Simulation summary

crystal & space group & case & method & remark & result \\
\hline
Ti$_{2}$Sn$_{2}$TeS$_{3}$Se$_{4}$ & - & two-dimensional structure, keeping the Hf$_{2}$Sn$_{2}$TeS$_{3}$Se$_{4}$ lattice & GGA-PBE & - & avg. NN distance r$_{NN}$ 2.532 Å; separation of the outermost nuclei along the surface normal 3.290 Å; average distance from the Ti site to its 6 nearest neighbors 2.590 Å \\
cubic Co$_{3}$NiPt$_{4}$ & Im-3m, no. 229 & keeping the Co$_{3}$NiFe$_{4}$ lattice & GGA-PBE & - & avg. NN distance r$_{NN}$ 2.464 Å; average distance from the Pt site to its 8 nearest neighbors 2.464 Å \\
hexagonal In$_{2}$SeS & P-6m2, no. 187 & - & PBE+D3(BJ) & - & avg. NN distance r$_{NN}$ 2.598 Å; length of lattice vector a 3.956 Å; average distance from the In site to its 4 nearest neighbors 2.647 Å \\
GeBrI & - & two-dimensional structure, strained +1.5% along both in-plane axes & GGA-PBEsol & - & avg. NN distance r$_{NN}$ 2.873 Å; separation of the outermost nuclei along the surface normal 3.256 Å; shortest I–neighbor distance in the first coordination shell 2.979 Å; distance from iodine to the furthest atom in its first coordination sphere 2.979 Å \\
Mg2GaAl3O8 & C2/m & -2.4% biaxial strain in the (100) plane, other dimensions held & GGA-PBE & - & avg. NN distance r$_{NN}$ 1.839 Å; shortest Ga–neighbor distance in the first coordination shell 1.958 Å; distance from gallium to the furthest atom in its first coordination sphere 2.002 Å \\
trigonal Mn$_{2}$Sb$_{2}$Te$_{5}$ & P-3m1, no. 164 & +4.5% [1-100]/[0001] shear strain & rev-vdW-DF2 & - & avg. NN distance r$_{NN}$ 2.883 Å; shortest Mn–neighbor distance in the first coordination shell 2.817 Å; distance from manganese to the furthest atom in its first coordination sphere 2.932 Å \\
tetragonal Pb$_{2}$SnTiO$_{6}$ & P4mm, no. 99 & (001)-plane biaxial strain: +2%, cell clamped out of plane & GGA-PBEsol & - & avg. NN distance r$_{NN}$ 2.061 Å; shortest Ti–neighbor distance in the first coordination shell 1.742 Å; distance from titanium to the furthest atom in its first coordination sphere 2.001 Å \\
monoclinic Ta$_{2}$WMo$_{3}$C$_{6}$ & Cm, no. 8 & +4.5% strain along the [001] axis, no transverse cell relaxation & GGA-PBE & - & avg. NN distance r$_{NN}$ 2.142 Å; shortest Mo–neighbor distance in the first coordination shell 2.026 Å; distance from molybdenum to the furthest atom in its first coordination sphere 2.554 Å \\
tetragonal MnAl$_{2}$Te$_{4}$ & I-42m, no. 121 & +3.6% [001]/[100] shear strain & GGA-PBE & - & avg. NN distance r$_{NN}$ 2.666 Å; shortest Mn–neighbor distance in the first coordination shell 2.707 Å; distance from manganese to the furthest atom in its first coordination sphere 2.722 Å \\
hexagonal InNbS$_{4}$ & P-6m2, no. 187 & (0001)-plane biaxial strain: +2.4%, cell clamped out of plane & PBE+D3(BJ) & - & avg. NN distance r$_{NN}$ 2.564 Å; shortest Nb–neighbor distance in the first coordination shell 2.513 Å; distance from niobium to the furthest atom in its first coordination sphere 2.513 Å \\
TeMoO$_{6}$ & - & two-dimensional structure & GGA-PBE & - & avg. NN distance r$_{NN}$ 1.830 Å; separation of the outermost nuclei along the surface normal 6.563 Å; length of lattice vector a 3.747 Å; unit-cell edge length b 3.839 Å; average distance from the Te site to its 5 nearest neighbors 1.951 Å \\
monoclinic Co$_{5}$Pd$_{3}$ & Pm, no. 6 & (100)-plane biaxial strain: +1%, cell clamped out of plane & GGA-PBEsol & - & avg. NN distance r$_{NN}$ 2.481 Å; shortest Pd–neighbor distance in the first coordination shell 2.546 Å; distance from palladium to the furthest atom in its first coordination sphere 2.829 Å \\
BiSbSe$_{3}$ & - & two-dimensional structure, strained +1.2% along both in-plane axes & GGA-PBE & - & avg. NN distance r$_{NN}$ 2.892 Å; separation of the outermost nuclei along the surface normal 6.890 Å; shortest Se–neighbor distance in the first coordination shell 2.834 Å; distance from selenium to the furthest atom in its first coordination sphere 3.104 Å \\
tetragonal CdHgBr$_{4}$ & P-4m2, no. 115 & (001)-plane biaxial strain: +2%, cell clamped out of plane & PBE+D3(BJ) & - & avg. NN distance r$_{NN}$ 2.661 Å; shortest Hg–neighbor distance in the first coordination shell 2.677 Å; distance from mercury to the furthest atom in its first coordination sphere 2.677 Å \\
tetragonal AgInCr$_{2}$O$_{8}$ & I-4, no. 82 & (001)-plane biaxial strain: +1.6%, cell clamped out of plane & GGA-PBE & doubtful & avg. NN distance r$_{NN}$ 1.800 Å; shortest Ag–neighbor distance in the first coordination shell 2.476 Å; distance from silver to the furthest atom in its first coordination sphere 2.539 Å \\
tetragonal Lu$_{2}$PN & P4/mmm, no. 123 & keeping the La$_{2}$PN lattice & GGA-PBE & - & avg. NN distance r$_{NN}$ 2.862 Å; average distance from the Lu site to its 6 nearest neighbors 2.866 Å \\